Calculated properties

Cl-terminated Si0.5Ge0.5(100)-(2×1) with one Cl per dimer atom, etch step (*Ge)(*Si)SiCl2 + HCl(g) → (*Ge)SiCl3 + *SiH (HCl breaking the Si-Si back bond; once the site has reacted with 1 HCl), 1.22 nm² surface cell / RPBE//r²SCAN+rVV10 (remark: not checked against measurements; includes the strain of a crowded layer; one random arrangement of the alloy) / reactant adsorption energy (negative if bound) 0.08 eV
hydroxylated (-111) surface of monoclinic HfO2, bearing 2.3 terminal and 2.3 bridging OH groups per square nanometre, reaction Cr(CO)6 → Cr(CO)5* + CO (neutral ligand's displacement), 1.31 nm² surface cell / r²SCAN+rVV10 (remark: not checked against measurements; a more strongly bound state lies off this path) / adsorption energy before reaction (negative if bound) -0.91 eV
α-cristobalite SiO2(101) with 4.9 single Si-OH groups per nm², reaction O-Ta(NMe2)4* + NH3 → O-Ta(NH2)(NMe2)3* + HNMe2 (co-reactant's ligand exchange; following O-H* + Ta(NMe2)5 → O-Ta(NMe2)4* + HNMe2; the grafted Ta is bonded to one O of the surface), 1.63 nm² surface cell / HSE06-D3(BJ)//r²SCAN+rVV10 (remark: not checked against measurements) / adsorption energy before reaction (negative if bound) -0.51 eV / reaction energy ΔE, separated reactants → separated products 0.18 eV / reaction energy ΔE, separated reactants → separated products, at the most favorable site found -0.15 eV / reaction energy ΔE, separated reactants → adsorbed products (before desorption) -0.56 eV / E_des of the gaseous product 0.74 eV
adsorbate-free MgO(100), reaction TiCl4 → TiCl3* + Cl* (dissociative adsorption), 1.41 nm² surface cell / r²SCAN+rVV10 (remark: not checked against measurements) / adsorption energy before reaction (negative if bound) -2.31 eV / reaction energy at the most stable site found, from separated reactants to product -0.49 eV
hydroxylated bixbyite In2O3(111), with 3.4 bridging OH per nm², reaction (O)2InMe* + H2O → (O)2In(OH)* + CH4 (co-reactant's ligand exchange; following O-H* + InMe3 → O-InMe2* + CH4 and then O-H* + O-InMe2* → (O)2InMe* + CH4; the grafted In is bonded to three O of the surface), 1.78 nm² cell / ωB97M-V//r²SCAN+rVV10 (remark: not checked against measurements) / adsorption energy before reaction (negative if bound) -0.90 eV / reaction energy ΔE, separated reactants → separated products -0.18 eV / reaction energy ΔE, separated reactants → adsorbed products (before desorption) -0.38 eV / E_des of the gaseous product 0.19 eV
clean (0001) surface of Co, reaction Pt(MeCp)Me3 → Pt(MeCp)Me2* + Me* (dissociative adsorption), 0.84 nm² surface cell / RPBE//r²SCAN+rVV10 (remark: not checked against measurements) / adsorption energy before reaction (negative if bound) 0.51 eV / reaction energy relative to the separated reactants 0.46 eV
Ge(111), with one H on each top Ge atom, etch step (*Ge)Ge(OH)3 + H2O(g) → *GeH + Ge(OH)4(g) (H2O breaking the last Ge-Ge back bond), 1.25 nm² cell / rev-vdW-DF2//r²SCAN+rVV10 (remark: not checked against measurements) / reactant adsorption energy (negative if bound) -0.49 eV / overall reaction energy (isolated reactants to isolated products) 0.48 eV / energy of the adsorbed products relative to the separated reactants 0.23 eV / desorption energy of the gas-phase product 0.25 eV
bare GaAs(110) slab, etch step CHF3(g) → CHF2 (on 1 As) + F (on 1 Ga) (CHF3 breaking its C-F bond), 1.35 nm² surface cell / rev-vdW-DF2//r²SCAN+rVV10 (remark: not checked against measurements) / reactant adsorption energy (negative if bound) -0.22 eV / reaction energy from separated reactants to product -0.62 eV
bare Ni(100), etch step CH3F(g) → CH3 (on 2 Ni) + F (on 2 Ni) (CH3F breaking its C-F bond), 0.96 nm² cell / r²SCAN+rVV10 (remark: not checked against measurements) / adsorption energy before reaction (negative if bound) -0.41 eV / reaction energy from the separated reactants to the product -1.91 eV
otherwise hydrogen-covered 4H-SiC(11-20), reaction H(g) + F* → HF(g) (abstraction by a radical) at a surface Si atom, with an H-terminated C neighbour, 1.07 nm² supercell / ωB97M-V//r²SCAN+rVV10 (remark: not checked against measurements) / adsorption energy before reaction (negative if bound) 0.03 eV / reaction energy ΔE, separated reactants → separated products 0.89 eV / reaction energy ΔE, separated reactants → adsorbed products (before desorption) 0.63 eV / E_des of the gaseous product 0.25 eV
H-terminated Si(100)-(2×1) (one H per dimer atom), etch step (*Si)2(*SiH)Si• + PF5(g) → (*Si)2(*SiH)SiF + PF4(g) (the dangling bond taking F from PF5), 1.18 nm² surface cell / RPBE//r²SCAN+rVV10 (remark: not checked against measurements) / reactant adsorption energy (negative if bound) 0.23 eV
ScF3(100) at its sixfold site, ligand transfer F* + AlCl(CH3)2 → CH3* + AlFCl(CH3), which hands CH3 to a top Sc atom (originally bonded to 6 F), 1.62 nm² cell / rev-vdW-DF2//r²SCAN+rVV10 (remark: not checked against measurements) / adsorption energy before reaction (negative if bound) -1.84 eV / overall reaction energy, separated reactants to separated products 0.70 eV / reaction energy before product desorption, relative to the separated reactants -1.72 eV / desorption energy (E_des) of the gas-phase product 2.42 eV